Computed values

1. Al16Ti7TaO40 (Fmm2), (011) surface: DFT-r2SCAN surface energy 1.02 J/m²
2. (112)-oriented Nb6RuZn surface (P4/mmm): DFT-r2SCAN surface energy 2.15 J/m²
3. (100)-oriented SnIrS surface (P21/c): DFT-r2SCAN surface energy 1.14 J/m²
4. (213)-oriented BeSnP2 surface (I-42d): r2SCAN+rVV10 (remark: may be polar) surface energy 1.24 J/m²
5. magnesium fluoride (MgF2) (Pbcn), (010) slab: DFT-r2SCAN surface energy 0.89 J/m²
6. (20-21)-oriented SrZn2As2 surface (P-3m1): DFT-r2SCAN surface energy 0.59 J/m²
7. (103)-oriented γ-SrRh2As2 surface: DFT-r2SCAN surface energy 0.69 J/m²
8. (100)-oriented Mn2Co3Ga surface (Cmmm): DFT-r2SCAN surface energy 2.14 J/m²
9. DyPt2Ge2 (I4/mmm), (102) surface: DFT-r2SCAN (remark: perhaps lowered by a distortion) surface energy 0.89 J/m²
10. Zr4PdCu3 (Cm), (201) surface: DFT-r2SCAN surface energy 1.81 J/m²
11. CuSiAsTe (R3m), (11-20) surface: r2SCAN+rVV10 surface energy 0.44 J/m²
12. (100)-oriented SrPdCd4 surface (Cmcm): DFT-r2SCAN surface energy 0.69 J/m²
13. (40-1)-oriented Y6C2N surface (C2/m): r2SCAN+D4 surface energy 1.12 J/m²
14. (010)-oriented Ca7GaIr16O48 surface (Cm): DFT-r2SCAN (remark: may be polar) surface energy 0.68 J/m²
15. (10-3)-oriented ScZrSe6 surface (Pm): r2SCAN+rVV10 surface energy 0.28 J/m²
16. (101)-oriented Ga15AlTe8Se32 surface (I-4): DFT-r2SCAN surface energy 0.33 J/m²